Computed values

scalar-relativistic CCSD(T) gives an isolated pair of neutral O and Nb atoms (lowest electronic state found, head-on collision, by centre-of-mass energy) (remark: not checked against measurements) a turning-point distance for a collision energy of 1 eV of 1.271 Å, a turning-point distance for a collision energy of 3 eV of 1.239 Å, a turning-point distance for a collision energy of 10 eV of 1.156 Å, a turning-point distance for a collision energy of 30 eV of 1.020 Å, a turning-point distance for a collision energy of 100 eV of 0.829 Å and a turning-point distance for a collision energy of 300 eV of 0.644 Å.